[PET-OMAD-S (machine-learned potential)] La4Y2Sb3P (space group Amm2): formation energy = -1.08 eV/atom
[r2SCAN+D3(BJ)] ordered TiSnS₀.₅Se₃.₅ (space group Cm), ultrathin sheet, 1 layer: formation energy = -0.75 eV/atom
[PET-MAD-S 1.6 (machine-learned potential)] tungsten(IV) chloride (space group C2/m) (remark: doubtful: it includes the strain energy of another functional's geometry): formation energy = -1.05 eV/atom [measured: formation enthalpy -443.1 kJ/mol (298 K)]
[optB88-vdW] ZrRu₂SiGe (space group I4mm) (remark: doubtful: it includes the strain energy of another functional's geometry): formation energy = -0.50 eV/atom
[SevenNet-0 (machine-learned potential)] Ti₄Co₃Ni (space group Amm2): formation energy = -0.42 eV/atom
[r²SCAN] Zr3Fe2CoGa3 (space group P-6): formation energy = -0.34 eV/atom
[r²SCAN] ordered Sn₀.₄Ge₀.₆S₀.₂Te₀.₈ (space group Cm): formation energy = -0.13 eV/atom
[HSE] NbW₂Mo₄ (space group I4mm) (remark: doubtful: it includes the strain energy of another functional's geometry): formation energy = -0.05 eV/atom